| Crystal | System | Theory | Remark | Result |
|---|---|---|---|---|
| As substituting for one Ir atom in the outermost plane of stepped Ir(211) | - | r²SCAN+rVV10 on rescaled rev-vdW-DF2 geometries | the same calculation in rev-vdW-DF2 missed its lab check on pure metals | substitution energy (As taken from gaseous AsH3 minus 3/2 H2, Ir returned to solid Ir) -2.57 eV; segregation energy (from the like site 4.6 Å deep, negative if this site is favored) -3.58 eV |
| bromine incorporated at one aluminum lattice site in the surface plane of Al-terminated gamma-phase TiAl(110) | indices in the basis of the four-atom cell's lattice vectors | BEEF-vdW on rescaled rev-vdW-DF2 geometries | the same calculation in rev-vdW-DF2 missed its lab check on pure metals | substitution energy (Br taken from gaseous HBr minus ½ H2, Al returned to solid Al) -0.26 eV; segregation energy (from the like site 5.5 Å deep, negative if this site is favored) -3.08 eV |